First-principles data

* a single Cu adatom at a B step (with a triangular microfacet), with Zn in every second site of its edge, of Cu(111): transition-state theory on r²SCAN+rVV10 (remark: this method missed its lab check on barriers; the added element's arrangement is assumed; the prefactor is assumed, and may be tenfold off; only a scale, as the barrier is under 3 kT) rate per path of descending the step by exchange (250 °C) 1.1e+11 s⁻¹, rate per path of descending the step by exchange (400 °C) 2.1e+11 s⁻¹
* one adsorbed Rh atom at an A-type step (square microfacet) of Rh(111) with an alternating Rh–Bi step edge: transition-state theory on PBEsol (remark: the same calculation in r2SCAN+rVV10 missed its lab check on barriers; the adatom is metastable, as it's lower once it enters or rearranges the surface; the added element's arrangement is assumed; the prefactor is assumed, and may be tenfold off) rate per path of descending the step by exchange (25 °C) 7.1e+07 s⁻¹, rate per path of descending the step by exchange (100 °C) 5.5e+08 s⁻¹, rate per path of descending the step by exchange (250 °C) 5.6e+09 s⁻¹, rate per path of descending the step by exchange (400 °C) 2e+10 s⁻¹
* one adsorbed Ir atom at an A-type step (square microfacet) of Ir(111) with an alternating Ir–Ag step edge: transition-state theory on RPBE with r²SCAN+rVV10's prefactor (remark: the same calculation in r2SCAN+rVV10 missed its lab check on barriers; the adatom is metastable, as it's lower once it enters or rearranges the surface; the added element's arrangement is assumed; the prefactor is assumed, and may be tenfold off) rate per path of descending the step by exchange (25 °C) 220000 s⁻¹, rate per path of descending the step by exchange (100 °C) 6.1e+06 s⁻¹, rate per path of descending the step by exchange (250 °C) 2.7e+08 s⁻¹, rate per path of descending the step by exchange (400 °C) 2.1e+09 s⁻¹